When ordered K<sub>0.75</sub>Li<sub>0.25</sub>I (#221) is calculated with PBE+D3(BJ) (remark: doubtful: the cell and its end members may not have kept one structure), the E<sub>mix</sub> (ref. KI and LiI, both Fm-3m) is 74.15 meV per atom.